{"formula": "Nb2Se8SnV", "sg": "P3m1", "xc": "r²SCAN+rVV10", "electronic DOS in a window of about ±0.4 eV centered on the Fermi energy [states/eV per atom]": 0.470, "spin polarization near EF [%]": 34.02, "largest single-site spin moment (m_max) [Bohr magnetons]": 1.460}
{"formula": "NbRu3Si2V", "sg": "R3m", "case": "(0001) in-plane biaxial strain of +1%", "xc": "AM05", "electronic DOS in a window of about ±0.2 eV centered on the Fermi energy [states/eV per atom]": 0.131}
{"formula": "Ca6Cd2N", "sg": "Fm-3m", "case": "+1% (111) biaxial strain, out-of-plane dimension fixed", "xc": "r2SCAN meta-GGA", "average nearest-neighbour interatomic distance [angstrom]": 2.672, "shortest Ca nearest-neighbour distance [angstrom]": 2.411, "longest Ca–X distance (X = first-shell neighbor) [angstrom]": 2.411}
{"formula": "InSe", "sg": "C2/m", "case": "-1% uniaxial strain along [100]", "xc": "HSE06+D3", "longest Se–X distance (X = first-shell neighbor) [angstrom]": 2.672, "average strain perpendicular to the loading direction [%]": 0.973}